DFT results

| crystal | symmetry | case | functional | remark | result |
|---|---|---|---|---|---|
| AsBaCaP | P3m1 | - | r²SCAN | - | bulk modulus 44 GPa |
| Ca4MgNbO6 | C2/m | - | SevenNet-0 (machine-learned potential) | - | E_form -2.53 eV atom⁻¹ |
| (110)-oriented Fe2RhTi surface | F-43m | 8.3 Å film | GGA-PBEsol | doubtful | γ_surf 2.49 J m⁻² |
| Cd3HgS3Te | Pmm2 | Cl_S center (site 2 of 3), 16.7% Cl | r²SCAN | - | length of lattice vector a 4.375 angstrom; length of lattice vector b 4.362 angstrom; unit cell dimension c 12.15 angstrom; ⟨d⟩ from the doped site to its 4 NNs 2.863 angstrom; relative variation of the volume per atom 4.461 % |
| CdLaPd | P-62m | - | r²SCAN | - | density of states within about 0.2 eV of the Fermi energy 0.670 states/eV per atom |
| Ag2Ca3Zn | P4/mmm | - | MACE-MPA-0 (machine-learned potential) | - | E_form -0.30 eV atom⁻¹ |
| GaNiV | P-6m2 | - | HSE12s | - | density of states within about 0.4 eV of the Fermi energy 0.626 states/eV per atom |
| (110)-oriented lanthanum pyrosilicate surface | C2/m | 11.4 Å film | HSE06 | - | mean NN distance 1.760 angstrom; separation of the film's two opposite outermost atomic planes 9.681 angstrom; separation of the closest pair of atoms 1.615 angstrom |